First-principles data

SCAN run on Ta4ZrCN4 (space group R3m), at 7.5 GPa finished: calculated E_g = 0.00 eV
MACE-MPA-0 (machine-learned potential) run on LuB3O6 (space group C2) finished: lowest zone-center optical phonon frequency (negative if imaginary) = 119.3 cm-1
HSE06@PBE run on ZrSSe, 2D form, under an in-plane biaxial strain of +0.8% (remark: doubtful) finished: valence band maximum below the vacuum level = 6.26 eV
DFT-PBE run on Ba2SbI (space group P4/mmm), +1.6% biaxial strain parallel to (001) finished: calculated E_g = 0.00 eV